## film of crystalline MoAlN2 on amorphous Al2O3, with 7 interfacial O atoms per nm²
r²SCAN results
remark: a learned potential made the glass
electrode work function (WF) after interface cleavage: 5.466 eV

## P42/mnm IrO2(101) on Cmc21 Mg2PN3(100)
r²SCAN+rVV10 results
d_min (film–substrate): 1.90 Å
interface dipole Δ: 2.33 eV

## ZnP2 (001)/Nd2O2Se (0001)
r²SCAN+rVV10 results
ideal work of separation: 0.74 J/m²
d_min (film–substrate): 1.98 Å
interface dipole Δ: 0.99 eV

## Au (111)/Si-terminated La2SiO5 (010)
r²SCAN+rVV10 results
interface distance d_int: 2.16 Å

## P-4m2 InGaP2(112) [zincblende (110)] on I-42d CuInSe2(110), fit 2
r²SCAN+rVV10 with dielectric-dependent hybrid r²SCAN band edges results
remark: not checked against measurements
ΔEv (InGaP2 relative to CuInSe2): -0.22 eV
ΔEc (InGaP2 relative to CuInSe2): 0.90 eV

## Ta2C (10-10)/Ca3BiN (100)
r²SCAN+rVV10 results
remark: this method failed a lab check: work of separation
ideal work of separation: 2.81 J/m²

## P4/nmm NaMgAs(001) on Fm-3m PbSe(100)
r²SCAN+rVV10 results
ideal work of separation: 0.68 J/m²
d_min (film–substrate): 2.75 Å
interface dipole Δ: -1.65 eV

## CuPd(110) on CaCO3(10−14) (calcite structure)
r²SCAN+rVV10 results
interface distance d_int: 2.32 Å